Computed values

Calculations on CaYPd₄Ga₂ (P-6m2, No. 187) with r2SCAN yield a real dielectric function ε_1(633 nm) of -5.1 and an imaginary part of the dielectric function at 633 nm of 8.4.
With r2SCAN, we obtain for Ca₂Ni₃P₄ (P-4m2, No. 115) a real dielectric function ε_1(633 nm) of 3.8 and an imaginary part of the dielectric function at 633 nm of 7.6.